We ran r²SCAN+rVV10 on full-Heusler Ru₂VGe and found that its formation energy from the elements is -0.43 eV atom⁻¹. We ran vdW-DF-cx on pyrite-type manganese ditelluride (Pa3̄) and found that its formation energy from the elements is -0.14 eV atom⁻¹. Experimentally, MnTe2 (Pa-3) has a formation enthalpy of -30 kcal/mol, or -0.434 eV/atom (298 K).